r²SCAN ΔSCF on r²SCAN+rVV10 geometries run on bare Mo(110) slab, C atom (in CH3O; bonded to 3 H and O) of reacted MeOH (split into CH3O (on Mo) and H (on Mo)), at a coverage of 0.89/nm² (remark: not checked against measurements; other products may be lower) finished: core-level C 1s binding-energy shift (relative to C bonded to 3 H and O in gaseous MeOH, after adding the adsorbate-free surface's work function) = -1.57 eV, initial-state part of the C 1s shift (relative to C bonded to 3 H and O in gaseous MeOH, after adding the adsorbate-free surface's work function) = 1.31 eV, final-state (screening) part of the C 1s shift (relative to C bonded to 3 H and O in gaseous MeOH, after adding the adsorbate-free surface's work function) = -2.88 eV
HSE06 ΔSCF on r²SCAN geometries run on 4H-SiC, vacancy-hydrogen pair (V_C–H_i), 4H polytype, charge +1, on the C site with 4 Si at 1.89 Å, atom: C with 4 Si at 1.88 to 1.91 Å, 3.0 Å from the defect (remark: such values missed their lab check) finished: C 1s core-level shift relative to the same site in the perfect crystal = 0.71 eV, C 1s XPS chemical shift vs. the mean of all carbon sites in the defect-free crystal = 0.69 eV
HSE06 ΔSCF on r²SCAN+rVV10 geometries run on hydroxylated m-ZrO2(-111) slab with 4.5 bridge-bonded OH per nm² of surface, C atom (in C5H9O2; bonded to 3 H and C; one of 3 alike) of reacted tBuCOOH (split into C5H9O2 (on Zr) and H (on O)), at a coverage of 0.75/nm² (remark: not checked against measurements; other products may be lower) finished: core-level C 1s binding-energy shift (relative to C bonded to 3 H and C in gaseous tBuCOOH) = -0.89 eV
r²SCAN ΔSCF on r²SCAN+rVV10 geometries run on hydroxylated monoclinic HfO2(-111), with 2.3 terminal OH and 2.3 bridging OH per nm², C atom (in C6H17HfN2; bonded to 3 H and C; one of 2 alike) of the adsorbed product of the step O-Hf(NEtMe)3* → O-HfH(NEtMe)2* + MeN=CHMe (earlier: Hf(NEtMe)4 binds at O-H and loses NEtMe as HNEtMe), coverage 0.76 per nm² (remark: not checked against measurements; the product may have lower forms) finished: C 1s core-level shift vs. C bound to 3 H and another C in gas-phase TEMAH = -0.13 eV, initial-state part of the C 1s shift (relative to C bonded to 3 H and C in gaseous Hf(NEtMe)4) = 0.54 eV, final-state (screening) part of the C 1s shift (relative to C bonded to 3 H and C in gaseous Hf(NEtMe)4) = -0.67 eV
r²SCAN ΔSCF on r²SCAN+rVV10 geometries run on bare Cu(111) slab, C atom (in C5H5; bonded to H and 2 C) of the adsorbed product of the step RuCp2 → Ru(C5H5)* + C5H5*, at a coverage of 1.14/nm² (remark: not checked against measurements; the product may have lower forms) finished: binding-energy shift ΔE_B of the C 1s level from that of C bound to H, 2 C and Ru in gaseous Cp2Ru after addition of the adsorbate-free surface's work function φ = -0.99 eV, initial-state part of the C 1s shift (relative to C bonded to H, 2 C and Ru in gaseous RuCp2, after adding the adsorbate-free surface's work function) = 1.53 eV, final-state (screening) part of the C 1s shift (relative to C bonded to H, 2 C and Ru in gaseous RuCp2, after adding the adsorbate-free surface's work function) = -2.52 eV
PBEsol ΔSCF on r²SCAN+rVV10 geometries run on bare Si(100), with buckled dimers (p(2×2)), C atom (in C3H8N; bonded to 2 H, N and C) of the adsorbed product of the step Hf(NEtMe)4 → Hf(NEtMe)3* + NEtMe*, coverage 0.85 per nm² (remark: not checked against measurements; the product may have lower forms) finished: C 1s BE shift from C with 2 H, N and C as bonded neighbors in TEMAH vapor = -0.48 eV
PBEsol ΔSCF on r²SCAN+rVV10 geometries run on NiSi(010) (clean surface, Pnma indexing, b = shortest axis), C atom (bonded to 3 H and Si; one of 3 alike) of intact adsorbed SiMe3(OMe), at a coverage of 0.89/nm² (remark: not checked against measurements; the thin slab distorts; the surface is metastable, as it has a lower form) finished: core-level C 1s binding-energy shift (relative to C bonded to 3 H and Si in gaseous SiMe3(OMe), after adding the adsorbate-free surface's work function) = -0.55 eV
PBEsol ΔSCF on r²SCAN+rVV10 geometries run on InGaZnO4 (amorphous, 6.9 surface OH per nm²), C atom (in CH4GaO; bonded to 3 H and Ga) of the adsorbed product of the step O-GaMe2* + H2O → O-GaMe(OH)* + CH4 (earlier: GaMe3 binds at O-H and loses Me as CH4), at a coverage of 0.86/nm² (remark: not checked against measurements; one small patch, and a learned potential made the glass; the surface is metastable, as it has a lower form; the product may have lower forms) finished: C 1s core-level shift relative to C bonded to 3 H and Ga in gas-phase GaMe3 = -0.19 eV
RPBE ΔSCF on r²SCAN+rVV10 geometries run on clean Si-Co-Si trilayer-terminated CoSi2(111), C atom (bonded to F, and to 3 Si of the surface) of intact adsorbed CF, at a coverage of 0.91/nm² (remark: not checked against measurements; at best metastable, as a reacted form is lower; a bond of the surface opens) finished: C 1s binding energy shift relative to C bonded to 4 H in gas-phase CH4, with the work function of the adsorbate-free surface added = -1.15 eV
RPBE ΔSCF on r²SCAN+rVV10 geometries run on bare Ru(0001) slab, C atom (in CH3; bonded to 3 H, and to 3 Ru of the surface) of reacted Pt(MeCp)Me3 (split into C2H6Pt (on Ru), C6H7 (on Ru) and CH3 (on Ru)), at a coverage of 0.99/nm² (remark: not checked against measurements; other products may be lower) finished: C 1s core-electron binding energy shift ΔCEBE relative to C with 3 H and Pt as bonded neighbours in Pt(MeCp)Me3 vapour, after adding the work function of the surface without the adsorbate = -0.16 eV
PBEsol ΔSCF on r²SCAN+rVV10 geometries run on pristine RuAl(110), C atom (bonded to 3 H and Si; one of 6 alike) of intact adsorbed SiMe3(NHSiMe3), at a coverage of 1.00/nm² (remark: not checked against measurements; at best metastable, as a reacted form is lower; the hole is probably overscreened in this small cell; a charge-transfer final state, so the main line may lie higher) finished: core-level C 1s binding-energy shift (relative to C bonded to 3 H and Si in gaseous SiMe3(NHSiMe3), after adding the adsorbate-free surface's work function) = 0.05 eV
r²SCAN ΔSCF on HSE06 geometries run on nitrided SiO2/4H-SiC (polar faces), C atom (bonded to 4 Si at 1.87 to 1.94 Å; 1.4 Å into the 4H-SiC from the interface at the Si face (0001) of 4H-SiC) in a stack (remark: atoms' shifts narrowly missed their lab check; one small model of the interface) finished: C 1s CLS vs. mean BE inside 4H-SiC = 0.05 eV